{"compound": "amorphous indium-zinc oxide (1:5 In:Zn)", "system": "O atom (bonded to 1 In and 2 Zn at 1.92 to 2.06 Å), defect-free, quenched sample 4", "method": "HSE06 on r2SCAN geometries", "remark": "such values missed their lab check; a learned potential made the glass", "oxygen-17 quadrupolar coupling C_Q [MHz]": 5.25}
{"compound": "HfO2", "system": "recoiling Hf atom, monoclinic baddeleyite structure, axes a < b < c, β = 99°, bonded to 7 O, 192-atom cell at 0 K, kicked about 3° off [001], 31° from pointing at a bonded neighbour, on a line that passes 1.1 Å from the O atom 1.8 Å ahead, one trajectory after a recoil of 39.1 eV", "method": "RPBE on r2SCAN geometries", "remark": "not checked against measurements", "E_stored (relaxed defect configuration) [eV]": 9.90}
{"compound": "H2(ads) → 2 H(ads) on Al/Rh-terminated RhAl(110), Cl precoverage 6.9 nm⁻²", "system": "1.01 nm² cell", "method": "RPBE//rev-vdW-DF2", "remark": "not checked against measurements", "surface reaction energy ΔE, each adsorbate in its own cell [eV]": -0.22}
{"compound": "gas-phase dissociative ionization e⁻ + As(NH2)(OtBu)2 → As(NH2)(OtBu) + OtBu⁺ (rearranged) + 2 e⁻", "method": "ωB97M-V//ωB97X-D3(BJ)", "remark": "not checked against measurements", "minimum energy thermochemically required for the reaction at 0 K [eV]": 9.10}
{"compound": "intermetallic PtAl2", "space_group": "Fm-3m", "system": "Al-site In", "method": "r²SCAN", "Bader charge on In [e]": 0.57, "local magnetic moment on In [μB]": 0, "relaxation volume ΔV_rel [Å³]": 7.3, "closest In-Pt contact [Å]": 2.67, "closest In-Al contact [Å]": 2.98}
{"compound": "amorphous In-Zn oxide (In:Zn = 1:2)", "system": "Zn atom (with a share of the trapped electrons; neighbours O at 1.93 and 2.00 Å; nearest metal Zn at 2.55 Å; 1.6 Å from the defect) at an O vacancy holding one H (charge -1; as H on metal; the missing O was bonded to 4 Zn; nearest metals Zn at 1.6 Å, Zn at 1.6 Å, Zn at 1.8 Å, Zn at 2.1 Å and Zn at 3.3 Å)", "method": "LAK ΔSCF on r2SCAN geometries", "remark": "not checked against measurements; a learned potential made the glass; it may ionize in a larger cell; metals trap two of the electrons, and in HSE06 such forms are almost never as stable as charge +1; without the cell's charged background, about 0.2 eV higher per unit of positive charge", "ΔE_B(Zn 2p) with respect to the pristine-film Zn average [eV]": 0.38}
{"compound": "bare β-Ga2O3(010)", "system": "C atom (bonded to O and Mo, and to O of the surface) of intact adsorbed Mo(CO)6, coverage 0.73 per nm²", "method": "r2SCAN ΔSCF on r2SCAN+rVV10 geometries", "remark": "its lab check passed, but had no case like this; the surface is metastable, as it has a lower form; less sure, as electrons probably drifted into a level that the hole pulls down", "C 1s core ionization energy (relative to the vacuum level of the surface with no adsorbate, calibrated using one experimental peak) [eV]": 293.85}
{"compound": "homogeneous gas-phase protolytic reaction between RuOF4 and HCOOH producing RuO(HCOO)F3 and HF", "method": "transition-state theory with Eckart tunneling on r2SCAN-D4//ωB97X-D3(BJ) (ωB97X-V for some structures)", "remark": "the same calculation in ωB97M-V missed its lab check on rates; overstated, as the saddle lies below the reactants", "log10 k at 100 °C (high-pressure limit, k in cm³ molecule⁻¹ s⁻¹)": -11.1, "log10 k at 200 °C (high-pressure limit, k in cm³ molecule⁻¹ s⁻¹)": -11.7, "log10 k at 300 °C (high-pressure limit, k in cm³ molecule⁻¹ s⁻¹)": -12.1, "log10 k at 400 °C (high-pressure limit, k in cm³ molecule⁻¹ s⁻¹)": -12.4}
{"compound": "2H-MoTe2 (P63/mmc) with N on 6.25% of the Te sites (1.6×10²¹ cm⁻³)", "system": "bulk layered crystal, periodic array of neutral dopants, at the undoped r2SCAN+rVV10 lattice, no spin-orbit coupling", "method": "TASK on r2SCAN+rVV10 geometries", "remark": "not checked against measurements", "calculated Ē_IB − E_VBM of the lowest in-gap impurity band [eV]": 0.64, "calculated minimum energy of the lowest impurity band in the band gap, measured from the valence band maximum [eV]": 0.31, "calculated top of the lowest impurity band in the gap above the valence band edge [eV]": 1.26, "filling fraction of the lowest-lying in-gap impurity band [%]": 50, "localization on N of the lowest impurity band in the gap [%]": 3, "fraction on the neighbours of N of the lowest impurity band in the gap [%]": 67}
{"compound": "gallium nitride GaN", "system": "Ga-site Zn paired with Ga-site Si, charge 0, C1 symmetry, local vibrational mode: the highest of 8, mainly a stretch of N-Si", "method": "PBEsol at r2SCAN's lattice", "harmonic vibrational wavenumber [1/cm]": 809}
{"compound": "substitutional Ir at the Al site 4.1 Å below the Al/Co-terminated CoAl(110) surface", "method": "BEEF-vdW on rescaled rev-vdW-DF2 geometries", "remark": "the same calculation in rev-vdW-DF2 missed its lab check on pure metals", "E_f(Ir_Al) with respect to solid Ir and Al [eV]": 2.30}
{"compound": "hydroxylated α-Al2O3(1-102), with 4.1 terminal OH and 4.1 bridging OH per nm²", "system": "ordered monolayer of the aminosilane C8H21NSi (O-H* + R-SiMe2(NMe2) → O-SiMe2R* + HNMe2, R = butyl), 2.05 molecules per nm², 1 per cell", "method": "optB88-vdW on rev-vdW-DF2 geometries", "remark": "not checked against measurements", "ΔE_rxn per molecule (vs uncoated surface + gas, negative if favourable) [eV]": -1.46}
{"compound": "CoSi", "space_group": "P213", "system": "free-standing 1.75 nm thick (100) film, 32 atomic layers, both faces Co/Si-terminated and cut 0.87 Å above the next Co/Si layer, with 5.2 O atoms/nm² adsorbed in an ordered layer on the top face, 300 K, current along the less conductive in-plane <100> axis", "method": "PBEsol on rescaled r2SCAN geometries", "remark": "not checked against measurements; for the clean film: functionals differ widely on its moments", "G_bal/G_bal,clean along the same crystal direction": 1.06}
{"compound": "the gas-phase ligand exchange MoO(CH3)2Cl2 + Al(CH3)3 → MoO(CH3)3Cl + Al(CH3)2Cl", "method": "r2SCAN-D4//ωB97X-D3(BJ)", "remark": "not checked against measurements", "ΔH_rxn at 298 K [kJ mol⁻¹]": -50.7}
{"compound": "rutile SnO2", "system": "Sn-site Cr, net spin 1 μB at charge +1 and 2 μB at charge 0", "method": "r²SCAN", "remark": "the spin is unsure; such values missed their lab check", "structural relaxation energy of the q = +1 state from the atomic positions of the q = 0 state [eV]": 0.59, "Huang-Rhys parameter for charge state +1, from the relaxed geometry of charge state 0": 10, "effective vibrational energy ħΩ of the charge +1 state along the +1/0 configuration coordinate [meV]": 48, "structural relaxation energy of the q = 0 state from the atomic positions of the q = +1 state [eV]": 0.65, "Huang-Rhys parameter for charge state 0, from the relaxed geometry of charge state +1": 11, "effective vibrational energy ħΩ of the charge 0 state along the +1/0 configuration coordinate [meV]": 49}
{"compound": "nickel silicide NiSi", "space_group": "Pnma", "system": "osmium impurity atoms dissolved, rich limits set by the pure elements or spontaneous vacancies, ignoring other compounds", "method": "r²SCAN", "remark": "this method missed its lab check", "Q (V_Ni mechanism, equilibrium, Ni-rich, from the most stable site) [eV]": 5.09, "equilibrium E_a for Ni-vacancy-assisted diffusion from the ground-state site, Si-rich [eV]": 4.14}